Computed values

compound; space group; functional; unscreened free-carrier plasma energy ħω_p [eV]; lowest unscreened intraband plasma energy over electric-field directions [eV]; lowest-energy plasmon [eV]; −ε1/ε2 at 633 nm; solar absorptance at zero transmittance [%]; VLT (10 nm film) [%]
SrCa6Mg6; Immm; r2SCAN; 4.10; 3.57; 9.40; 2.1; 21; 55